First-principles data

## clean GaN(10-10), C atom (in C3H7O; bonded to 3 H and C; C-C 1.53 Å) of reacted iPrOH (split into C3H7O (on Ga) and H (on N)), coverage 1.01 per nm²
r2SCAN ΔSCF on r2SCAN+rVV10 geometries results
remark: not checked against measurements; other products may be lower
C 1s core-level shift (CLS) relative to C bonded to 3 H and C in gas-phase iPrOH, averaged over 2 such atoms: -1.34 eV
initial-state part of the C 1s shift (relative to C bonded to 3 H and C in gaseous iPrOH, a mean over 2 such atoms): 0.42 eV
final-state (screening) part of the C 1s shift (relative to C bonded to 3 H and C in gaseous iPrOH, a mean over 2 such atoms): -1.76 eV

## aminated (001) surface of monoclinic HfO2 with 3.8 bridging NH2 and 3.8 bridging OH groups per nm², C atom (in C5H7O2; bonded to 3 H and C; one of 2 alike) of reacted acetylacetone (enol) (split into C5H7O2 (on Hf) and H (on N)), coverage 0.95 per nm²
r2SCAN ΔSCF on r2SCAN+rVV10 geometries results
remark: not checked against measurements; the surface is metastable, as it has a lower form; other products may be lower
C 1s BE shift relative to the free Hacac molecule (C bonded to 3 H and C), 2-atom average: -1.01 eV
initial-state part of the C 1s shift (relative to C bonded to 3 H and C in gaseous Hacac, a mean over 2 such atoms): 0.26 eV
final-state (screening) part of the C 1s shift (relative to C bonded to 3 H and C in gaseous Hacac, a mean over 2 such atoms): -1.27 eV